First-principles data

1. OH-terminated amorphous HfO$_{2}$ (6.7 OH nm⁻²), surface Hf atom (bonded to 6 O, and to I of the adsorbate; 3.2 Å below the adsorbate-free surface's top heavy atom) beside reacted HI (split into I (on Hf) and H (on O)), adsorption density 0.84 nm⁻²: PBEsol ΔSCF on r2SCAN+rVV10 geometries (remark: its lab check passed, but had no case like this; one small patch, and a learned potential made the glass; its calibration, in a metal, may not carry over; other products may be lower; less sure for a transition metal in a compound) Hf 4f7/2 XPS binding energy referred to the vacuum level of the surface before adsorption and calibrated to a single measured peak 20.41 eV